DFT results

CsRe<sub>4</sub>O<sub>12</sub> in Im-3m / DFT-r2SCAN / volume 13.1 Å³ per atom